rev-vdW-DF2 on r²SCAN+rVV10 geometries run on borophosphosilicate glass with three B and two P to 14 Si (modelled as Si28B6P4O75), reaction P-O + H2O → P-OH + H-O of one molecule with one P-O bond, at one 1.56 Å bond picked as typical, with the attacked P bonded to 4 O, and the leaving O to 1 P and 1 Si at an angle of 151° to the bond (remark: barely checked against measurements; the glass is a bond-switching model; other bonds change too; probably about 0.2 eV too low, to judge by coupled cluster on molecules; the highest of 2 saddles; the H passes by way of another atom; a higher saddle may lie on the way) finished: E(TS) − E(free molecule) − E(empty glass) = 1.20 eV